When the reaction Si-N + HCl → Si-Cl + H-N of one molecule with one Si-N bond in hydrogenated amorphous silicon carbonitride (SiCN:H) with 39% H (modelled as Si36N22C28H54) (at one 1.77 Å bond picked as typical, with the attacked Si bonded to 1 N and 3 C, and the leaving N to 3 Si at angles of 113° and 119° to the bond, with the molecule beside it, before it reacts) is calculated with r2SCAN+rVV10 (remark: the glass is a bond-switching model), the distance from the attacked Si to the leaving N is 1.76 Å, the distance from the attacked Si to the molecule's Cl is 5.49 Å, the distance from the molecule's Cl to the transferred H is 1.29 Å and the distance from the leaving N to the transferred H is 5.05 Å.

When the reaction Si-N + NH3 → Si-NH2 + H-N of one molecule with one Si-N bond in amorphous SiOCN with 11 at.% H (Si40O40N18C10H14 model) (at one 1.73 Å bond picked as typical, with the attacked Si bonded to 2 O, 1 N and 1 C, and the leaving N to 3 Si at angles of 116° and 118° to the bond, with the molecule beside it, before it reacts) is calculated with r2SCAN+rVV10 (remark: the glass is a bond-switching model), the distance from the attacked Si to the leaving N is 1.73 Å, the distance from the attacked Si to the molecule's N is 4.77 Å, the distance from the molecule's N to the transferred H is 1.02 Å and the distance from the leaving N to the transferred H is 4.84 Å.